First-principles data

tetragonal BaFe2HfO6 in #123 (on the lattice of BaAl2HfO6) was studied in DFT-PBEsol, where its net magnetization equals 0.4 μ_B/atom.

Within revTPSS, Ta2NbCrV2C4 in Pm is found to have a net magnetization of 0.1 μ_B/atom.

VO in R-3m (+1% uniaxial strain along [0001]) was studied in PBEsol+U, where its net magnetization equals 0.0 μ_B/atom.

Within DFT-PBEsol, rhombohedral TiBiAl2O6 in #146 is found to have a net magnetization of 0.1 μ_B/atom.

Within DFT (LDA), h-YFeO3 in #194 (+1.5% biaxial strain in the (0001) plane) (remark: not the ground state) is found to have a net magnetization of 0.6 μ_B/atom.

tetragonal LaCrAsS in #129 was studied in SCAN, where its net magnetization equals 0.0 μ_B/atom.

orthorhombic CoCu in #65 was studied in DFT (r2SCAN), where its net magnetization equals 0.9 μ_B/atom.

Within DFT-PBEsol, tetragonal FePtNi6 in #123 (+1% biaxial strain in the (110) plane, other dimensions held) is found to have a net magnetization of 0.9 μ_B/atom.